Calculated properties

Crystal, Symmetry, Functional, Magnetic moment per atom [μ_B/atom]
ZnGa₂SnP₄, No. 111, r2SCAN, 0.00